DFT results

Calculations on the (010) surface of Fe2Pt3Al (space group Cmmm, orthorhombic) (17.5 Å film) with HSE06 yield a density of electronic states g(E) within roughly 0.2 eV on either side of the Fermi level of 0.235 states/eV per atom, a spin polarization around the Fermi energy of -12.59 % and a max. atomic spin moment ms of 3.563 μB.

Calculations on Sr2SnS3 (space group C2/c) with HSE06 (remark: doubtful) yield a harmonic mean of the directional hole effective masses of 0.458 m_e.